{"compound": "lead(II) selenide", "system": "isolated sheet, +2.4% biaxial strain in its plane", "method": "GFN1-xTB (tight binding)", "lowest optical phonon at the zone centre (negative if imaginary) [cm⁻¹]": -45.91}